Q: What does DFT-r2SCAN give for S incorporated on the O sublattice (SO) (next to 1 Si) in Ba3SiO5 (No. 140) (substituted fraction x = 1/20)?
A: The calculated max. energy gap near EF is 3.955 eV and the calculated occupied-unoccupied gap is 3.955 eV.

Task: estimate the r2SCAN+rVV10 result for an ultrathin sheet of aluminum chloride AlCl3 (No. 148) (1-layer-thick film).
Answer: E_vac − E_CBM 2.0 eV